Crystal & System & Method & Remark & Work function [eV] \\
\hline
InNbS₃ & nanosheet & DFT (PBE) & doubtful & 4.25 \\